{"compound": "Tc3Ni", "space_group": "Pm-3m, cubic", "method": "PBEsol", "enthalpy of mixing ΔH_mix with respect to pure Fm-3m technetium and Fm-3m nickel [meV atom⁻¹]": -59.44, "isotropic Poisson ratio (VRH)": 0.298, "v_L (polycrystal) [km s⁻¹]": 6.718, "transverse sound velocity v_t of the polycrystalline aggregate [km s⁻¹]": 3.607, "θ_D^el [K]": 509.5}